formula; case; method; remark; s contribution to the local spin moment in the PAW sphere [electrons]
amorphous InGaZnO4 of low density (5.53 g/cm³); "H atom (neighbours Ga at 1.66 Å (which has 3 O), Zn at 1.75 Å (3 O); nearest O at 2.65 and 2.68 Å) at an O vacancy holding one H (charge 0; as H on metal; the missing O was bonded to 1 In, 1 Ga and 2 Zn; nearest metals Ga at 1.9 Å, Zn at 2.0 Å, In at 2.2 Å, Zn at 2.7 Å and Ga at 3.5 Å)"; LAK on r²SCAN geometries; "a learned potential made the glass; it may ionize in a larger cell; this form is never the stable one in HSE06"; 0.008